Computed values

Calculations on the reaction Hf(CH3)2Cp2* + H* → Hf(CH3)Cp2* + CH4* on Hf/N-terminated HfN(100) with rev-vdW-DF2 (remark: this method puts whole depositions too far uphill; an adsorbed state has a lower form, perhaps behind a barrier) yield a surface reaction energy ΔE, each adsorbate in its own cell of -0.61 eV.

With rev-vdW-DF2, we obtain for on Ru(10-11), the step SiH3OC(CH3)(CHC(CH3)(O))(a) → acac(a) + SiH3(a) (acac: acetylacetonate) (remark: not checked against measurements; a lower, chelated state may have been missed) a surface reaction energy ΔE, each adsorbate in its own cell of -3.63 eV.

With r2SCAN+rVV10//rev-vdW-DF2, we obtain for the reaction cyclo[CH2CH2CH2CH2CH2CH]* → cyclo[CH2CH2CH2CH2CHCH]* + H* on Pt(111) (remark: not checked against measurements) a surface reaction energy ΔE, each adsorbate in its own cell of -0.26 eV.

Calculations on the ligand transfer F* + SiCl2(CH3)2 → Cl* + SiFCl(CH3)2, which hands Cl to a top Ga atom (originally bonded to 3 N and 3 F) on GaN(0001) with three F for every four top Ga atoms (simulation cell with a 1.40 nm² cross-section parallel to the surface) with HSE06-D3(BJ)//r2SCAN+rVV10 (remark: not checked against measurements; the polar slab has an unscreened field) yield an overall reaction energy for the lowest-energy surface structure found, separated reactants to separated products of -1.02 eV.

Calculations on the reaction N-H* + N-Mg(C5H5)* → (N)2Mg* + CpH (later ligand exchange; following N-H* + MgCp2 → N-Mg(C5H5)* + CpH; the grafted Mg is bonded to one N and two NH2 of the surface) on β-Si3N4(0001) surface with 6.0 NH2/nm² and 6.0 NH/nm² (calculated in a cell of 1.50 square nanometers) with r2SCAN+rVV10 (remark: not checked against measurements) yield a reaction energy to the separated products of 1.90 eV, a reaction energy to the adsorbed products, before desorption of 1.26 eV and an E_des of the gas-phase product of 0.64 eV.

With HSE06-D3(BJ)//r2SCAN+rVV10 with a CCSD(T) cluster correction, we obtain for the etch step (*Si)3SiH + Br(g) → (*Si)3Si• + HBr(g) (Br• taking H) on slab of Si(111) whose top-layer atoms are each capped with one H (computational cell spanning 1.15 nm² in the surface plane) (remark: not checked against measurements; the product is barely a minimum; without the halogen atom's spin-orbit coupling) a reaction energy from separated reactants to adsorbed products of -0.50 eV.

With rev-vdW-DF2 on r2SCAN+rVV10 geometries, we obtain for the reaction Si-Si + H2 → Si-H + H-Si of one molecule with one Si-Si bond in silicon-rich hydrogenated amorphous silicon nitride (SiN:H) with 13% H (modelled as Si52N56H16) (at one 2.37 Å bond picked as typical, with the attacked Si bonded to 2 N and 2 Si, and the leaving Si to 1 H, 2 N and 1 Si at angles of 100°, 114° and 119° to the bond) (remark: the same calculation in r2SCAN+rVV10 missed its lab check on reaction energies; the glass is a bond-switching model) a net reaction energy E_rxn (reference: molecule in vacuum and empty glass matrix, negative values favorable) of 0.89 eV.

Calculations on the reaction O-H* + O-Ga(OH)2* → (O)2Ga(OH)* + H2O (condensation; following O-H* + GaMe3 → O-GaMe2* + CH4 and then O-GaMe2* + H2O → O-GaMe(OH)* + CH4 and then O-GaMe(OH)* + H2O → O-Ga(OH)2* + CH4; the grafted Ga is bonded to one O and one OH of the surface) on amorphous SiO2 surface with 4.1 OH groups per square nanometer (calculated in a cell of 1.45 square nanometers) with RPBE//r2SCAN+rVV10 (remark: not checked against measurements; one patch of a glass that a learned potential made) yield a reaction energy to the separated products of 0.60 eV, a reaction energy to the adsorbed products, before desorption of -0.19 eV and an E_des of the gas-phase product of 0.78 eV.

With RPBE//rev-vdW-DF2, we obtain for the reaction Ni(tmeda)Cl2* + Al(CH3)2* → Ni(tmeda)Cl* + Al(CH3)2Cl* on Al-terminated NiAl(100) (tmeda: tetramethylethylenediamine) (remark: this method puts whole depositions too far uphill) a surface reaction energy ΔE, each adsorbate in its own cell of -0.15 eV.

With RPBE//rev-vdW-DF2, we obtain for the reaction CH3C(CH3)CH3* → CH3C(CH2)CH3* + H* on Si-terminated tetragonal WSi2(112) precovered with 14.5 Si per nm² (1.24 nm² cell) (remark: not checked against measurements; the surface itself rearranges; the layer rearranges into a lower form than its reference; an adsorbed state may be short-lived; the search may have missed a lower arrangement of the layer) a surface reaction energy ΔE, each adsorbate in its own cell of -0.30 eV.

Calculations on the elementary step SiH3Cl* → SiH3* + Cl* on TaSi2(10-12) (Si termination) with N(CH3)2 pre-adsorbed at 3.9 per nm² (1.53 nm² of surface per periodic cell) with optB88-vdW//rev-vdW-DF2 (remark: not checked against measurements; a pose with a barely broken bond is lower; an adsorbed state may be short-lived; the surface itself rearranges; the layer rearranges into a higher form than its reference, and a lower one may exist) yield a surface reaction energy ΔE, each adsorbate in its own cell of -0.24 eV.

With r2SCAN+rVV10, we obtain for the reaction F* + H* → HF(g) (recombinative desorption) at neighbouring atoms of two dimers in one row (Ge-F and Ge-H) on otherwise H-terminated Ge(001)-(2×1) (cell cross-section 2.56 nm² parallel to the surface) (remark: not checked against measurements) a reaction energy to the separated products of 2.05 eV, a reaction energy to the adsorbed products, before desorption of 1.67 eV and a desorption energy of the gas-phase product of 0.38 eV.

Calculations on the reaction W(CO)5* → W(CO)4* + CO* (further dissociation; following W(CO)6 → W(CO)5* + CO*; the grafted W is bonded to three Co of the surface) on Co(0001) surface, no adsorbates or surface termination groups (cell cross-section 0.84 nm² parallel to the surface) with rev-vdW-DF2//r2SCAN+rVV10 (remark: not checked against measurements; the initial surface has a lower form) yield a ΔE_rxn of 0.05 eV and a ΔE_rxn, product at the best site found of -0.21 eV.

With HSE06-D3(BJ)//r2SCAN+rVV10, we obtain for the reaction CH3* + H* → CH4(g) (recombinative desorption) at two bonded surface atoms (Ga-CH3 and As-H) on otherwise bare GaAs (110) face strained −3.0% parallel to the surface (cell cross-section 1.27 nm² parallel to the surface) (remark: not checked against measurements) a reaction energy to the separated products of -0.16 eV, a reaction energy to the adsorbed products, before desorption of -0.38 eV and a desorption energy of the gas-phase product of 0.22 eV.

Calculations on scission of RuO* into Ru* and O* on a RuAl(110) surface exposing both Al and Ru with optB88-vdW//rev-vdW-DF2 (remark: this method puts whole depositions too far uphill) yield a surface reaction energy ΔE, each adsorbate in its own cell of -0.59 eV.

Calculations on the dissociation of adsorbed NH3 into adsorbed NH2 and H on NH-precovered Mo(321) (14.4 NH per nm²) (1.11 nm² of surface per periodic cell) with rev-vdW-DF2 (remark: not checked against measurements; the search may have missed a lower arrangement of the layer) yield a surface reaction energy ΔE, each adsorbate in its own cell of -1.39 eV.